1. Cs2Au3 in Immm, (013)-oriented surface: r2SCAN+rVV10 work function 1.90 eV